First-principles data

With r2SCAN, we obtain for the recoil ejection of O from the surface of bare a-InGaZnO4 surface (O atom 0.38 Å below the topmost atom, with 2 O-Ga bonds to the surface, recoil along the outward surface normal, 1.16 nm² cell, 0 K) (remark: a learned potential made the glass; on a coarse k-mesh that may miss the band edges) a calculated Eg (slab, before recoil) of 2.02 eV.